| Compound | Functional | Remark | Thermochemical onset at 0 K [eV] |
|---|---|---|---|
| gas-phase dissociative electron attachment e⁻ + SH(OEt) → S(OEt)⁻ + H | r²SCAN-D4//ωB97X-D3(BJ) | not checked against measurements | 1.59 |